{"compound": "ordered LiTa0.5Nb0.5Se3", "space_group": "R3, rhombohedral", "method": "SevenNet-l3i5 (machine-learned potential)", "lowest optical phonon at the zone centre (negative if imaginary) [cm⁻¹]": 46.00}
{"compound": "BaCaRu2O6", "space_group": "Imm2", "method": "MACE-MPA-0 (machine-learned potential)", "lowest optical phonon at the zone centre (negative if imaginary) [cm⁻¹]": -82.03}